First-principles data

r²SCAN with a full core hole predicts that an O atom (neighbours Ga at 1.86 Å (which has 4 O), Zn at 2.01 Å (3 O), Zn at 2.04 Å (4 O), In at 2.56 Å (6 O); 2.45 Å from the defect) at an O vacancy (charge +2; the missing O was bonded to 2 Ga and 2 Zn; nearest metals Zn at 2.1 Å, Ga at 2.3 Å, Ga at 2.4 Å, Zn at 2.4 Å and Ga at 2.9 Å) in amorphous InGaZnO4 with a low mass density of 5.53 g cm⁻³ (1 eV broadening, energies calibrated against the measured ZnO peak) (remark: not checked against measurements; a learned potential made the glass) has an O K-edge absorption intensity at the top of peak 1 of 2 (as a cross section) of 1.07 Mb and an O K-edge XAS peak cross-section (peak 2 of 2) of 0.64 Mb.